Computed values

When dilute-limit B incorporation in orthorhombic Zr4AlC2 [Cmcm, No. 63] is calculated with DFT (r2SCAN), the C-site substitutional solution enthalpy of B is -0.88 eV, the solution energy of B on the C site at saturation is 0.61 eV and the change in supercell volume on replacing one carbon atom with boron is 4.1 Å3. We ran DFT (r2SCAN) on dilute-limit B incorporation in monoclinic Ti2V2C3 [C2/m, No. 12] and found that its C-site substitutional solution enthalpy of B is -0.30 eV, its solution energy of B on the C site at saturation is 1.29 eV and its change in supercell volume on replacing one carbon atom with boron is 2.1 Å3. When dilute-limit B incorporation in rock-salt TaC is calculated with DFT (r2SCAN), the C-site substitutional solution enthalpy of B is -0.45 eV, the solution energy of B on the C site at saturation is 0.30 eV and the change in supercell volume on replacing one carbon atom with boron is 1.8 Å3. When dilute-limit B incorporation in Ti5Si2C3 MAX phase is calculated with DFT (r2SCAN), the C-site substitutional solution enthalpy of B is 0.22 eV, the solution energy of B on the C site at saturation is 1.36 eV and the change in supercell volume on replacing one carbon atom with boron is 3.3 Å3. When dilute-limit B incorporation in rhombohedral ordered Zr0.5Ti0.5C [R-3m, No. 166] is calculated with DFT (r2SCAN), the C-site substitutional solution enthalpy of B is 0.20 eV, the solution energy of B on the C site at saturation is 1.36 eV and the change in supercell volume on replacing one carbon atom with boron is 2.5 Å3. When dilute-limit B incorporation in rhombohedral V5Ga2C3 [R-3m, No. 166] is calculated with DFT (r2SCAN), the C-site substitutional solution enthalpy of B is -0.05 eV, the solution energy of B on the C site at saturation is 0.89 eV and the change in supercell volume on replacing one carbon atom with boron is 1.8 Å3. When dilute-limit B incorporation in orthorhombic ScC [Pnma, No. 62] is calculated with DFT (r2SCAN), the C-site substitutional solution enthalpy of B is 0.16 eV, the solution energy of B on the C site at saturation is 1.33 eV and the change in supercell volume on replacing one carbon atom with boron is 4.0 Å3. We ran DFT (r2SCAN) on dilute-limit B incorporation in monoclinic Zr5NbC6 [C2/m, No. 12] and found that its C-site substitutional solution enthalpy of B is 0.13 eV, its solution energy of B on the C site at saturation is 1.07 eV and its change in supercell volume on replacing one carbon atom with boron is 2.6 Å3. We ran DFT (r2SCAN) on dilute-limit B incorporation in Ti2GaC MAX phase and found that its C-site substitutional solution enthalpy of B is -0.47 eV, its solution energy of B on the C site at saturation is 1.01 eV and its change in supercell volume on replacing one carbon atom with boron is 2.7 Å3. We ran DFT (PBEsol) on a dilute B solute in Zr2Al3C4 [P63/mmc] and found that its C-site substitutional solution enthalpy of B is 0.23 eV, its solution energy of B on the C site at saturation is 0.96 eV and its change in supercell volume on replacing one carbon atom with boron is 3.5 Å3.